Calculated properties

Formula	Symmetry	System	Method	Remark	Total magnetic moment per atom [μ_B/atom]
Ba2MnMoO6	I4/m	cell parameters taken from Sr2MnMoO6	HSE06 hybrid DFT	doubtful	0.12
Fe5PtPdNi	Amm2	(001)-plane biaxial strain: +0.5%	r2SCAN meta-GGA	-	2.00
Mn3Pt2Fe3	R-3m	at 4.5 GPa	MS0	not the ground state; doubtful: the cells may be in different spin or electronic states, so their differences needn't come from the stated change	1.91
C7H7Cl2CuN7	P-1	-	DD-r²SCANH	-	0.04